Computed values

At the one-shot HSE06 on r2SCAN+rVV10 orbitals and geometries level, an unsupported 8-cation-layer HfO2 (011) slab cleaved from the monoclinic P21/c phase (37 Å² surface cell, 1 HF added to each of the top and bottom faces) (remark: not checked against measurements; sensitive to the arrangement of H) shows a change in ionisation energy from the bare film (from the bulk band edge, mean of both faces) of 1.26 eV. At the one-shot HSE06 on r2SCAN+rVV10 orbitals and geometries level, an unsupported 8-cation-layer Hf0.5Zr0.5O2 (-101) slab cleaved from the monoclinic P21/c phase (layered Hf/Zr ordering, 1 adsorbed HF per face, 35 Å² surface cell) (remark: not checked against measurements; sensitive to the arrangement of H) shows a change in ionisation energy from the bare film (from the bulk band edge, mean of both faces) of 0.91 eV. According to one-shot HSE06 on r2SCAN+rVV10 orbitals and geometries, a free-standing (101) slab of tetragonal (P42/nmc) ZrO2 with 5 cation layers (reference cell for hkl: 3.6 × 3.6 × 5.2 Å, adsorbate loading per face: 4 H2O per 45 Å²) (remark: not checked against measurements; sensitive to the arrangement of H) has a change in ionisation energy from the bare film (from the bulk band edge, mean of both faces) of -1.71 eV.